First-principles data

pyrochlore Y2Ti2O7 [Fd-3m] by hybrid DFT (HSE06) (remark: the highest of several) -> wavenumber of the LO mode at the zone centre 748 cm⁻¹